When ordered Mg0.5Hg0.5Te (space group No. 31) (at 2 GPa) is calculated with HSE06, the longest distance from Hg to its first shell of neighbours is 2.809 Å and the change in volume is -4.564 %. We ran r2SCAN on Ag2HgSnS2Se2 (space group No. 42) ((001)-plane biaxial strain: -1.2%) and found that its longest distance from Hg to its first shell of neighbours is 2.666 Å and its strain normal to the (001) plane is 1.727 %. We ran r2SCAN on ordered Hg0.25Zn0.75S0.75Te0.25 (space group No. 160) (uniaxial strain ε = -1.6% along [1-100]) (remark: doubtful: the cells may differ in a second way, such as a distortion that only some of them made, so their differences needn't come from the stated change) and found that its longest distance from Hg to its first shell of neighbours is 2.872 Å. We ran r2SCAN on BeHgZnS3 (space group No. 44) ((100)-plane biaxial strain: -0.75%) and found that its longest distance from Hg to its first shell of neighbours is 2.532 Å and its strain normal to the (100) plane is 0.618 %.